Formula & Case & Theory & Remark & Core-level Cu 2p3/2 binding energy (from the Fermi level, calibrated to one measured line) [eV] & Core-level Cu 2p3/2 binding-energy shift (relative to the substrate's own line) [eV] & Initial-state part of the Cu 2p3/2 shift (relative to the substrate's own line) [eV] & Final-state (screening) part of the Cu 2p3/2 shift (relative to the substrate's own line) [eV] \\
\hline
bare Cu(111) & surface Cu atom (bonded to 9 Cu, and to W of the adsorbate; 0.1 Å below the adsorbate-free surface's top heavy atom) beside the adsorbed product of the step WCl4* → WCl3* + Cl* (earlier: WCl5 dissociates at its bond to Cl), coverage 1.14 per nm² & r2SCAN ΔSCF on r2SCAN+rVV10 geometries & its lab check passed, but had no case like this; the product may have lower forms & 933.06 & 0.26 & 0.51 & -0.25 \\